First-principles data

Q: What does DFT-HSE06 give for monoclinic CrCuTe₄ (No. 10) (-3% biaxial strain in the (100) plane)?
A: The density of states within about 0.2 eV of the Fermi level is 0.212 states/eV per atom, the spin polarisation near the Fermi level is 5.98 %, the largest spin moment on one atom is 3.308 μB, the energy relative to the unstrained cell is 13.76 meV/atom and the mean in-plane stress, positive in tension is -2.811 GPa.

Task: estimate the vdW-DF-C09 result for tetragonal MnFe₂ZnN (No. 123).
Answer: density of states within about 0.2 eV of the Fermi level 1.191 states/eV per atom, spin polarisation near the Fermi level -24.82 % and largest spin moment on one atom 2.679 μB

Task: estimate the MS-PBEl result for VTa2N3 (R32).
Answer: density of states within about 0.2 eV of the Fermi level 0.047 states/eV per atom

Task: estimate the HSEsol result for AgInAu2Sn2 (R3m).
Answer: density of states within about 0.2 eV of the Fermi level 0.274 states/eV per atom

Task: estimate the vdW-DF3-opt2 result for orthorhombic Hf₃GaN₂ (No. 71).
Answer: density of states within about 0.2 eV of the Fermi level 0.293 states/eV per atom

Q: What does DFT-r2SCAN give for TaSiC2 (P63mc)?
A: The density of states within about 0.2 eV of the Fermi level is 0.332 states/eV per atom.

Q: What does DFT-r2SCAN give for orthorhombic Hf₂AlN₃ (No. 71)?
A: The density of states within about 0.2 eV of the Fermi level is 0.219 states/eV per atom.

Q: What does DFT-r2SCAN give for orthorhombic Ti₃MoIr₂ (No. 65)?
A: The density of states within about 0.2 eV of the Fermi level is 0.369 states/eV per atom.

Task: estimate the OFR2 result for HfTaGaC (P-3m1) (-0.5% biaxial strain in the (11-20) plane).
Answer: density of states within about 0.2 eV of the Fermi level 0.291 states/eV per atom

Q: What does LAK give for ZrPd3Au2 (Cmmm) (+2% biaxial strain in the (001) plane, other dimensions held)?
A: The density of states within about 0.2 eV of the Fermi level is 0.319 states/eV per atom.

Q: What does HISS give for cubic MgLuCu₂ (No. 225)?
A: The density of states within about 0.2 eV of the Fermi level is 0.561 states/eV per atom, the mean Fermi velocity is 6.769 10⁵ m/s, the shear modulus (Hill average) is 23.70 GPa, the Young's modulus (Hill average) is 63.99 GPa, the elastic constant C11 is 101.1 GPa and the elastic constant C12 is 56.13 GPa.

Task: estimate the vdW-DF-cx result for cubic HfPdAgAl (No. 216).
Answer: density of states within about 0.2 eV of the Fermi level 0.394 states/eV per atom and mean Fermi velocity 5.272 10⁵ m/s

Q: What does DFT-r2SCAN give for hexagonal Zn₃Al (No. 187)?
A: The density of states within about 0.2 eV of the Fermi level is 0.370 states/eV per atom, the Drude plasma energy (mean over directions) is 9.999 eV, the Drude plasma energy (in the basal plane) is 9.148 eV, the Drude plasma energy (along c) is 11.51 eV, the resistivity times mean free path, ρλ (mean over directions) is 6.661 10⁻¹⁶ Ω m² and the resistivity times mean free path, ρλ (in the basal plane) is 7.414 10⁻¹⁶ Ω m².

Q: What does DFT-PBEsol give for hexagonal Ti₃Zr (No. 187)?
A: The density of states within about 0.2 eV of the Fermi level is 1.109 states/eV per atom, the mean Fermi velocity is 2.217 10⁵ m/s, the Drude plasma energy (mean over directions) is 3.189 eV, the Drude plasma energy (in the basal plane) is 3.516 eV, the Drude plasma energy (along c) is 2.406 eV and the resistivity times mean free path, ρλ (mean over directions) is 15.26 10⁻¹⁶ Ω m².

Q: What does r2SCAN+D3(BJ) give for rhombohedral Ga₃Al₂N₄P (No. 160) (-0.5% biaxial strain in the (10-10) plane)?
A: The density of states within about 0.2 eV of the Fermi level is 0.064 states/eV per atom, the energy relative to the unstrained cell is 0.635 meV/atom and the mean in-plane stress, positive in tension is -1.679 GPa.

Task: estimate the r2SCAN+D3(BJ)-ATM result for tetragonal AuPd (No. 141) (on the lattice of AuCu).
Answer: density of states within about 0.2 eV of the Fermi level 0.490 states/eV per atom and mean Fermi velocity 5.060 10⁵ m/s

Task: estimate the DFT-r2SCAN result for tetragonal Ti₂AuH₂ (No. 139).
Answer: density of states within about 0.2 eV of the Fermi level 0.846 states/eV per atom

Q: What does DFT-r2SCAN give for tetragonal Ti₃RePd₂ (No. 123) (on the lattice of Ti3ReNi2)?
A: The density of states within about 0.2 eV of the Fermi level is 0.900 states/eV per atom.

Q: What does DFT-PBEsol give for tetragonal Mo₂AlRh (No. 123)?
A: The density of states within about 0.2 eV of the Fermi level is 0.578 states/eV per atom, the mean Fermi velocity is 3.509 10⁵ m/s, the Drude plasma energy (mean over directions) is 4.887 eV, the Drude plasma energy (in the basal plane) is 5.260 eV, the Drude plasma energy (along c) is 4.040 eV and the resistivity times mean free path, ρλ (mean over directions) is 10.43 10⁻¹⁶ Ω m².

Task: estimate the DFT-PBEsol result for tetragonal Mo₂RuRh₃Si₂ (No. 107) (-0.8% uniaxial strain along [110]).
Answer: density of states within about 0.2 eV of the Fermi level 0.471 states/eV per atom, energy relative to the unstrained cell 1.119 meV/atom and uniaxial stress, positive in tension -3.706 GPa

Task: estimate the DFT-PBEsol result for tetragonal Mg₃ZnAg₂ (No. 123).
Answer: density of states within about 0.2 eV of the Fermi level 0.301 states/eV per atom, elastic constant C11 58.65 GPa, elastic constant C12 81.69 GPa, elastic constant C13 58.82 GPa, elastic constant C33 79.07 GPa and elastic constant C44 57.77 GPa

Task: estimate the HSE03+SOC result for CaYRh2 (P4/mmm) (remark: doubtful).
Answer: density of states within about 0.2 eV of the Fermi level 0.364 states/eV per atom and mean Fermi velocity 6.260 10⁵ m/s

Q: What does DFT-PBEsol give for tetragonal TiMoCu (No. 129)?
A: The density of states within about 0.2 eV of the Fermi level is 0.518 states/eV per atom, the shear modulus (Hill average) is 86.95 GPa, the Young's modulus (Hill average) is 226.0 GPa, the elastic constant C11 is 309.3 GPa, the elastic constant C12 is 141.4 GPa and the elastic constant C13 is 120.2 GPa.

Task: estimate the HSE06+D3(BJ) result for trigonal SnPt₂Se₆ (No. 164) (+1.5% biaxial strain in the (0001) plane).
Answer: density of states within about 0.2 eV of the Fermi level 0.090 states/eV per atom, energy relative to the unstrained cell 5.309 meV/atom and mean in-plane stress, positive in tension 2.629 GPa

Q: What does DFT-HSE06 give for monoclinic CuSn₂ (No. 12)?
A: The density of states within about 0.2 eV of the Fermi level is 0.350 states/eV per atom.

Task: estimate the DFT-r2SCAN result for SnHgSe2 (Pmmn).
Answer: density of states within about 0.2 eV of the Fermi level 0.035 states/eV per atom

Task: estimate the DFT (LDA) result for FeB-type TiSi (Pnma) (+1% biaxial strain in the (001) plane, other dimensions held).
Answer: density of states within about 0.2 eV of the Fermi level 0.322 states/eV per atom

Task: estimate the AM05 result for rhombohedral ZrPtSi₂ (No. 166).
Answer: density of states within about 0.2 eV of the Fermi level 0.224 states/eV per atom, mean Fermi velocity 5.546 10⁵ m/s, Drude plasma energy (mean over directions) 3.699 eV, Drude plasma energy (in the basal plane) 3.553 eV, Drude plasma energy (along c) 3.974 eV and resistivity times mean free path, ρλ (mean over directions) 23.63 10⁻¹⁶ Ω m²

Task: estimate the mBEEF result for AuAg4 (I4/m) (at 10 GPa).
Answer: density of states within about 0.2 eV of the Fermi level 0.243 states/eV per atom

Task: estimate the DFT-r2SCAN result for CsZn4BiAs2 (P4/mmm).
Answer: density of states within about 0.2 eV of the Fermi level 0.070 states/eV per atom

Q: What does DFT-HSE06 give for SrCu5 (F-43m) (on the lattice of SrAu5)?
A: The density of states within about 0.2 eV of the Fermi level is 0.407 states/eV per atom.

Q: What does WC give for cubic ScCdPd₄ (No. 216) (on the lattice of ScCdNi4)?
A: The density of states within about 0.2 eV of the Fermi level is 0.311 states/eV per atom.